We ran B3LYP on cubic Sc3AlN4 (space group Pm-3m) (under uniaxial strain of -2.25% in the [001] direction) and found that its calculated E_gap is 1.80 eV.